{"compound": "AgCu", "space_group": "R-3m", "system": "(11-20) surface, 6.9 Å film", "method": "r²SCAN", "work function Φ [eV]": 4.16}
{"compound": "hexagonal yttrium platinum zinc silicide (Y3PtZn3Si2)", "space_group": "P-62m", "system": "(10-10) surface plane, thickness t = 17.6 Å", "method": "LDA", "work function Φ [eV]": 3.25}
{"compound": "orthorhombic Ag2Cu7Al3 intermetallic", "space_group": "Imm2", "system": "(010) surface plane, thickness t = 16.6 Å", "method": "r²SCAN+D3(BJ)-ATM", "work function Φ [eV]": 4.49}
{"compound": "monoclinic Au2Ag3Zn6 intermetallic", "space_group": "C2/m", "system": "(100) surface plane, thickness t = 12.5 Å", "method": "v2-sregTM", "remark": "doubtful", "work function Φ [eV]": 4.42}
{"compound": "rhombohedral Au4Zn intermetallic", "space_group": "R-3m", "system": "(10-11) surface plane, thickness t = 5.0 Å", "method": "GGA-PBEsol", "work function Φ [eV]": 4.89}
{"compound": "zirconium nickel silicide (ZrNi2Si)", "system": "(10-10) thin film, ~10 Å thick, indexed on the ordered crystal's axes", "method": "r²SCAN", "work function Φ [eV]": 3.60}
{"compound": "SrNiGe3", "space_group": "I4mm", "system": "(100) surface, 6.5 Å film", "method": "r²SCAN+rVV10", "work function Φ [eV]": 3.93}
{"compound": "trigonal RhAuSn2 intermetallic", "space_group": "P-3m1", "system": "(11-20) surface plane, thickness t = 10.4 Å", "method": "r²SCAN", "work function Φ [eV]": 4.57}
{"compound": "Sc3Zr intermetallic", "system": "(0001) thin film, ~8 Å thick", "method": "MGGAC", "work function Φ [eV]": 4.02}
{"compound": "tetragonal calcium silver gallium sulfide (CaAg2GaS4)", "space_group": "I-42m", "system": "(100) surface plane, thickness t = 10.2 Å", "method": "HISS", "work function Φ [eV]": 6.94}
{"compound": "ScIrGa2", "space_group": "Cmcm", "system": "(110) surface, 7.7 Å film", "method": "r²SCAN+rVV10", "work function Φ [eV]": 3.60}
{"compound": "tetragonal nickel boride (Ni3B)", "space_group": "I-4", "system": "(100) surface plane, thickness t = 8.3 Å", "method": "HSE", "work function Φ [eV]": 4.78}
{"compound": "iron nitride (Fe8N)", "system": "(101) thin film, ~8 Å thick", "method": "BLYP", "work function Φ [eV]": 4.52}
{"compound": "(101) rutile WO2 surface", "space_group": "P42/mnm", "system": "thickness t = 7.1 Å", "method": "GGA-PBEsol", "work function Φ [eV]": 3.77, "measured": "WO2 (P21/c): work function = 4.95 eV"}
{"compound": "orthorhombic Ta3Mo intermetallic", "space_group": "Imma", "system": "(110) surface plane, thickness t = 7.9 Å", "method": "GGA-PBEsol", "work function Φ [eV]": 4.04}
{"compound": "monoclinic palladium gold antimonide (Pd6AuSb2)", "space_group": "C2/m", "system": "(010) surface plane, thickness t = 8.3 Å", "method": "mBEEF", "work function Φ [eV]": 4.85}
{"compound": "tetragonal strontium iridium nitride (Sr2IrN2)", "space_group": "I4/mmm", "system": "(001) surface plane, thickness t = 6.2 Å", "method": "r²SCAN+SOC", "work function Φ [eV]": 1.38}
{"compound": "rhombohedral gold tin antimonide (AuSn2Sb)", "space_group": "R-3m", "system": "(10-10) surface plane, thickness t = 6.1 Å", "method": "r²SCAN", "work function Φ [eV]": 4.31}
{"compound": "monoclinic vanadium tungsten germanide (VWGe4)", "space_group": "C2/m", "system": "(110) surface plane, thickness t = 12.2 Å", "method": "LDA", "work function Φ [eV]": 5.05}
{"compound": "cubic MgZrRhIn intermetallic", "space_group": "F-43m", "system": "(110) surface plane, thickness t = 11.6 Å", "method": "r²SCAN+SOC", "work function Φ [eV]": 3.86}
{"compound": "orthorhombic HfPt2Cu intermetallic", "space_group": "Pmmn", "system": "(001) surface plane, thickness t = 9.6 Å", "method": "r²SCAN", "work function Φ [eV]": 4.91}
{"compound": "PtNiSb4", "space_group": "P2/m", "system": "(110) surface, 9.5 Å film", "method": "HSE", "work function Φ [eV]": 4.69}
{"compound": "hexagonal manganese germanide (Mn2Ge)", "space_group": "P63/mmc", "system": "(10-10) surface plane, thickness t = 10.7 Å", "method": "HISS", "remark": "doubtful", "work function Φ [eV]": 4.06}
{"compound": "(10-10) hexagonal ZrO surface", "system": "thickness t = 7.6 Å", "method": "HISS", "work function Φ [eV]": 3.50}
{"compound": "tetragonal RhCu4Zn5 intermetallic", "space_group": "P4/mmm", "system": "(101) surface plane, thickness t = 5.8 Å", "method": "HSE", "work function Φ [eV]": 4.14}
{"compound": "trigonal CoAuIn3 intermetallic", "space_group": "P3m1", "system": "(11-20) surface plane, thickness t = 6.7 Å", "method": "BEEF-vdW", "work function Φ [eV]": 4.49}
{"compound": "rhombohedral GaInSSe2", "space_group": "R3m", "system": "freestanding sheet, N = 3 layers", "method": "vdW-DF2", "remark": "doubtful", "work function Φ [eV]": 4.85}
{"compound": "hexagonal hafnium nitride (HfN)", "space_group": "P63/mmc", "system": "(11-20) surface plane, thickness t = 4.7 Å", "method": "GGA-PBEsol", "work function Φ [eV]": 3.48, "measured": "HfN (Fm-3m): work function = 3.7 eV"}
{"compound": "(11-20) hexagonal Sc4C2SbTe surface", "space_group": "P-6m2", "system": "thickness t = 8.6 Å", "method": "r²SCAN+SOC", "work function Φ [eV]": 3.88}
{"compound": "IrSF", "system": "Pb_{Ir} defect in a sheet, 1 of 12 replaced", "method": "r²SCAN+rVV10", "remark": "doubtful", "work function Φ [eV]": 5.47}
{"compound": "(100) monoclinic Ti6CN2O3 surface", "space_group": "C2/m", "system": "thickness t = 12.8 Å", "method": "GGA-PBEsol", "work function Φ [eV]": 2.37}
{"compound": "SrIr2CuGa4", "space_group": "R-3m", "system": "(11-20) surface, 6.3 Å film", "method": "GGA-PBEsol", "work function Φ [eV]": 4.14}